Computed values

bare Mo(110) surface, reaction Hthd → thd* + H* (by O-H scission; Hthd = 2,2,6,6-tetramethyl-3,5-heptanedione (enol)), surface cell area 1.54 nm² by r²SCAN+rVV10 -> transition-state Bader charge of the reacting Mo atom 0.17 e, transition-state Bader charge of the reacting O atom -1.08 e, transition-state Bader charge of the reacting H atom 0.22 e